Computed values

crystal, symmetry, case, expt., theory, remark, result
orthorhombic KO₄Cl(001) surface, -, film thickness 11.2 Å, bulk KO4Cl (Pnma): band gap 6.0 eV (approximate value), PBE0@PBE, -, calculated Eg (direct) 8.197 eV
GaSbTe₃, "R3m, No. 160", "2D form, 1-layer-thick film", -, DFT-LDA, -, enthalpy of formation -0.09 eV atom⁻¹
ordered AlP₀.₄As₀.₆(112̄0) surface, "R3m, No. 160", film thickness 4.0 Å, -, r²SCAN, -, surface energy per unit area 0.73 J/m²
BaRuNiAs2, I-4m2, "neutral Ba vacancy, 25-atom cell, from the pure elements", -, MACE-MPA-0 (machine-learned potential), -, formation energy E_f 2.43 eV
ScInN2, Pmmn, -, -, HSE, -, calculated Eg (direct) 3.226 eV
InGa₅As₆, "P3m1, No. 156", "zinc dopant on a gallium site (site 2 of 5), 1 out of 20", -, r²SCAN, -, a 4.034 angstrom; lattice parameter c 20.10 angstrom; average of the 4 shortest interatomic distances from the doping site 2.445 angstrom; lattice volume change on a per-atom basis -0.319 %
HfN, "P6₃/mmc, No. 194", -, "HfN (cubic, Fm-3m): density 13.84 g/cm³ (theoretical)", GGA-PBE, -, a 3.150 angstrom; lattice parameter c 5.439 angstrom; theoretical density 13.68 g/cm^3; ⟨dNN⟩ 2.271 angstrom; shortest interatomic distance 2.271 angstrom
Be4Se3S, P-43m, "neutral Be vacancy, 64-atom cell, from the pure elements", -, r²SCAN, -, formation energy E_f 4.12 eV
orthorhombic Sb₂Se₃, -, "2D form, number of layers: 2", Sb2Se3 (Pnma): electron affinity 4.15 eV, rev-vdW-DF2, -, electron affinity 4.50 eV
rhombohedral Bi(0001) surface, -, film thickness 11.5 Å, "Bi (phase not stated): mean surface energy 0.55 J/m² (523 K, approximate value)", GGA-PBE, doubtful: it includes the strain energy of another functional's geometry, surface energy per unit area 0.15 J/m²
LiFeAs, "P4/nmm, No. 129", "zinc dopant on a lithium site, doped with 12.5% zinc", -, GGA-PBE, doubtful, a 3.789 angstrom; lattice parameter c 6.082 angstrom; average of the 9 shortest interatomic distances from the doping site 2.709 angstrom; lattice volume change on a per-atom basis -0.192 %
Cu2SO4, Fddd, "sheet, 3 layers", -, r2SCAN+D4, -, directionally averaged hole effective mass (harmonic mean) 6.020 m_0
ScGa, "Pm3̄m, No. 221", -, -, GGA-PBE, -, a 3.356 angstrom; theoretical density 5.039 g/cm^3; ⟨dNN⟩ 2.906 angstrom; shortest interatomic distance 2.906 angstrom
TiCoSi, Pnma, -, -, PET-MAD-S 1.6 (machine-learned potential), -, mean atomic volume 12.8 Å³/atom
PdPtSbSn, P3m1, "(11-20) surface, 4.1 Å film", -, GGA-PBE, -, work function Φ 4.48 eV
RbCd₄As₃(112̄0) surface, "R3̄m, No. 166", film thickness 6.7 Å, -, GGA-PBEsol, -, surface energy per unit area 0.46 J/m²